Calculated properties

6-cation-layer unsupported (101) slab of anatase TiO2 (space group I41/amd), 2×1 cell, bare, doped with 1 Be for Ti and 1 O vacancy per 39 Å² cell, dopants in the second cation layer; r2SCAN+rVV10 (remark: not checked against measurements); solution energy (taking up wurtzite BeO and giving off rutile TiO2): 2.201 eV per Be; vacuum-level step change ΔΔE_vac (doped minus undoped, dopant side minus opposite side): 0.59 eV